GeSb₂SeTe₃ [R3m, no. 160] by rev-vdW-DF2 (remark: doubtful: the gap is so narrow that the bands may be inverted) => electron effective mass 0.13 m_0
MgZnGe₂O₆ [R3, no. 146] by DFT-PBEsol => theoretical max. energy gap near EF 2.984 eV, theoretical energy of the lowest unoccupied state relative to the highest occupied state 2.984 eV
Nb₅V₂ [C2/m, no. 12] by DFT (r2SCAN) => theoretical electronic band gap 0.00 eV
Mo₃SSe₅ [Cm, no. 8] by PBE+D3(BJ) => mean interlayer spacing ⟨d⟩ 6.295 Å
YCu [Pm-3m], (110) surface, 12.1 Å film by DFT (r2SCAN) => density of states within about 0.2 eV of the Fermi energy 0.723 states/eV per atom
ordered W₀.₆Mo₀.₄(001) slab [C2/m, no. 12], slab thickness = 10.0 Å by DFT (r2SCAN) => electron work function 3.81 eV
SnGe₂ [P-3m1, no. 164] by DFT-PBE => density of states within about 0.2 eV of the Fermi energy 0.155 states/eV per atom
Ga₂Al₂PN₃(110) slab [Fmm2, no. 42], slab thickness = 4.8 Å by DFT-PBE => average nearest-neighbour interatomic distance 1.877 Å, slab thickness d between the centres of the outermost atoms 3.668 Å, shortest interatomic distance d_min 1.838 Å
CSi₇ [R3, no. 146], Sb_Si defect (site 2 of 3), 1 out of 28 by SevenNet-0 (machine-learned potential) => substitution energy E_sub 1.02 eV
tantalum disulfide, 2D sheet by DFT (LDA) => electron work function 6.19 eV
wurtzite gallium arsenide(11-20) slab, slab thickness = 12.0 Å by HSE06@PBE => ionization energy 5.36 eV [experimental value: GaAs (F-43m): ionisation energy = 5.5 eV (sum of gap and electron affinity)]
Pb₃Se₂Te(010) slab [P2₁/m, no. 11], slab thickness = 4.4 Å by DFT-PBEsol => ionization energy 4.79 eV